Calculated properties

## Pt8In2P [Cmmm], Ga replacing In (Ga_In), 1 in 6
HSE06 results
near-Fermi-level density of states (DOS, window half-width ≈ 0.4 eV): 0.367 states/eV per atom

## W2N3 [P63/mmc], F replacing N (F_N) (6-fold site), 16.7% F
MS-PBEl results
near-Fermi-level density of states (DOS, window half-width ≈ 0.4 eV): 0.470 states/eV per atom

## Mg2ZnSSe2 [Cmc21]
HSE06 results
calculated width of the largest electronic gap close to E_F: 3.495 eV
calculated ε(lowest unoccupied) − ε(highest occupied): 3.495 eV

## AgBSe2 [P-1], 2D form, 2 layers
HSE06+D3 results
calculated minimum direct band gap: 2.312 eV
hole effective mass (harmonic mean over directions): 1.635 m0